Simulation summary

With r2SCAN, we obtain for an O atom (bonded to 1 In, 2 Ga and 1 Zn; 2.77 Å from the defect) at an O vacancy holding one H (charge -1; as H on metal; the missing O was bonded to 1 In, 1 Ga and 1 Zn; nearest metals Zn at 2.0 Å, In at 2.1 Å, Ga at 2.2 Å, Ga at 2.6 Å and Ga at 2.9 Å) in amorphous InGaZnO4 (remark: not checked against measurements; a learned potential made the glass; it may ionize in a larger cell; metals trap two of the electrons, and in HSE06 such forms are almost never as stable as charge +1; without the cell's charged background, about 0.2 eV higher per unit of positive charge; with the core hole its sign may differ) an O 1s binding energy shift in the initial-state approximation, relative to the O mean in the pristine film of 0.01 eV and a defect-induced initial-state shift in the O 1s binding energy of the same atom of 0.19 eV.
With transition-state theory on ωB97M-V//r2SCAN+rVV10, we obtain for the reaction Ru(tmm)(CO)3 → Ru(tmm)(CO)2* + CO (Ru(tmm)(CO)3 = tricarbonyl(trimethylenemethane)ruthenium) at a full inhibitor layer of HCOOH (bound by HCOOH + OH* → CHO2* + H2O; 1.4 per nm²) on amorphous SiO₂ with a methylated surface, used as a model of SiOCH, having 2.8 Si-CH₃ and 1.4 OH per square nanometer (1.45 nm² surface unit cell, gas-phase pressure of 10 Pa) (remark: not checked against measurements; an unconfirmed saddle; one patch of a glass that a learned potential made; the slab may have a lower form; with estimated vibrations) a lg(r_net / s⁻¹) per site, competing pathways excluded, T = 150 °C of -14.0, a lg(r_net / s⁻¹) per site, competing pathways excluded, T = 250 °C of -11.4 and a lg(r_net / s⁻¹) per site, competing pathways excluded, T = 350 °C of -9.7.